Simulation summary

H interstitial near the amorphous HfO2/amorphous In3GaZn2O8 interface, 0.2 Å into the amorphous HfO2 from interface 1, bonded to 1 O at charge +1, bonded to 1 In + 1 Zn at charge -1 by TASK (remark: one site in one model; the same calculation in HSE06 missed its lab check) => (+1/-1) charge transition level above the a-In3GaZn2O8 VBM 2.02 eV